Calculated properties

Task: estimate the HSE06 result for an N vacancy near the interface of SiO2 on Si3N4 (model 2) (site in the amorphous Si3N4 film, 2.2 Å off interface 2, CN = 3 (Si)) (remark: one site in one model; one charge is only metastable; the glass itself may hold the carrier; this method missed its lab check).
Answer: (-1/-2) charge transition level above the VBM of amorphous Si3N4 4.54 eV, (-1/-2) charge transition level below the CBM of amorphous Si3N4 -0.09 eV, (-1/-2) charge transition level above the VBM of amorphous SiO2 7.16 eV and (-1/-2) charge transition level below the CBM of amorphous SiO2 0.32 eV